Crystal	Case	Functional	Remark	Core-level Sb 3d5/2 binding-energy shift (relative to Sb bonded to 3 Si in gaseous Sb(SiMe3)3) [eV]	Final-state (screening) part of the Sb 3d5/2 shift (relative to Sb bonded to 3 Si in gaseous Sb(SiMe3)3) [eV]
silanol-terminated SiO2 (α-cristobalite, (101) face) with 4.9 single ≡Si–OH sites per nm²	Sb atom (in C6H18Cl2GeSbSi2; bonded to Ge and 2 Si) of the adsorbed product of the step O-GeCl3* + Sb(SiMe3)3 → O-GeCl2(Sb(SiMe3)2)* + SiMe3Cl (earlier: GeCl4 binds at O-H and loses Cl as HCl), at a coverage of 0.61/nm²	r²SCAN ΔSCF on r²SCAN+rVV10 geometries	not checked against measurements; the product may have lower forms; less sure, as electrons probably drifted into a level that the hole pulls down	0.95	-0.60